Calculated properties

Calculations on the WPd4 (10-11) surface [R-3m] (4.8 Å thick layer) with PBEsol yield a surface energy γ of 2.1 J m-2.
With PBEsol, we obtain for the Zr2ZnAl (100) surface [I4/mmm] (10.7 Å thick layer) a surface energy γ of 1.7 J m-2.
With r2SCAN, we obtain for the point defect V_{P}× (next to 4 In) in ordered In0.75Ga0.25P0.75As0.25 [Amm2] (supercell size: 32 atoms, reference: pure elements) an energy of formation of 2.6 eV.
Calculations on BaPdSn [P213] with vdW-DF3-opt2 yield an electronic density of states near the Fermi level (within about 0.4 eV) of 0.396 states/eV per atom.
Calculations on a (110) film of Zr8Sn (about 14 Å thick ({100} on the underlying cubic axes), with Ti for the outermost Zr) with PBEsol yield an electronic density of states near the Fermi level (within about 0.2 eV) of 1.351 states/eV per atom, a spin polarisation of the electronic states near the Fermi level of -8.65 % and a largest local magnetic moment (spin contribution) of 0.583 Bohr magnetons.
With r2SCAN, we obtain for the point defect V_{Sc}× (14-fold site) in Sc3RuPt2 [P4/mmm] (supercell size: 24 atoms) an avg. 1NN radial relaxation around the defect (+ outward, − inward) of -0.020 Å and a greatest distance moved by any host atom of 0.253 Å.
Calculations on In3Al2N3As2 [Cm] with OFR2 yield an electronic density of states near the Fermi level (within about 0.4 eV) of 0.056 states/eV per atom.
Calculations on ordered Nb3Mo0.75W0.25 [I4/mmm] with SevenNet-l3i5 (machine-learned potential) yield an atomic volume of 18 Å³/atom.
Calculations on Ba2SrCl6 [P-62m] with r2SCAN+D3(BJ)-ATM yield a calculated widest gap in the density of states around EF of 4.942 eV and a calculated E_gap (HOMO-LUMO) of 4.942 eV.
Calculations on the point defect Ag_{Al} in V3Al [Pm-3n] (25% Ag substitution) with HSE12 yield an electronic density of states near the Fermi level (within about 0.4 eV) of 0.580 states/eV per atom, a spin polarisation of the electronic states near the Fermi level of -0.76 %, a net spin magnetic moment per cell of 5.946 Bohr magnetons and a largest local magnetic moment (spin contribution) of 0.390 Bohr magnetons.
With PET-OMAD-S (machine-learned potential), we obtain for Sc3Hf2N4 [C2/m] a lowest optical-branch frequency at the BZ center (negative for an imaginary mode) of 122.0 1/cm.
With HSE06, we obtain for the Na3Tl2Br5 (100) surface [C2/m] (6.3 Å thick layer) a surface energy γ of 0.2 J m-2.